{"formula": "half-Heusler ScNiSb", "sg": "F-43m", "case": "neutral Sb vacancy, Sb-rich", "xc": "r²SCAN", "remark": "ends as Ni on Sb's site beside a vacancy of Ni", "unrelaxed formation energy [eV]": 5.58, "change of net moment [μB]": 1}
{"formula": "SrRu2Ge2", "sg": "I4/mmm, tetragonal", "case": "neutral missing ruthenium atom, Ru-rich", "xc": "r²SCAN", "unrelaxed formation energy [eV]": 1.39, "change of net moment [μB]": 0.0}
{"formula": "Cu2UO2(PO4)2", "sg": "C2/m", "case": "neutral U vacancy, U-rich", "xc": "r²SCAN", "unrelaxed formation energy [eV]": 23.23, "change of net moment [μB]": 0.0}
{"formula": "ordered Cd0.5Zn0.5S", "sg": "Pmc2_1, orthorhombic", "case": "neutral missing sulfur atom, S-rich growth, Wyckoff site 2b at x = 0.5, y = 0.35, z = 0.85", "xc": "r²SCAN", "unrelaxed formation energy [eV]": 4.07, "change of net moment [μB]": 0.0}
{"formula": "B2 YIr", "sg": "Pm-3m, cubic", "case": "neutral missing yttrium atom, Y-rich", "xc": "r²SCAN", "unrelaxed formation energy [eV]": 4.88, "change of net moment [μB]": 0.0}
{"formula": "ErNiC2", "sg": "Amm2, orthorhombic", "case": "neutral missing carbon atom, C-rich", "xc": "r²SCAN", "unrelaxed formation energy [eV]": 2.18, "change of net moment without 4f moments [μB]": 0.0}
{"formula": "Y5Ir2O12", "sg": "C2/m, monoclinic", "case": "neutral missing iridium atom, Ir-rich", "xc": "r²SCAN", "unrelaxed formation energy [eV]": 6.63}
{"formula": "Mg5Ga2", "sg": "Ibam, orthorhombic", "case": "neutral missing magnesium atom, 4a position, fractional coordinates 0, 0, 0.25, magnesium-rich environment", "xc": "r²SCAN", "unrelaxed formation energy [eV]": 0.91}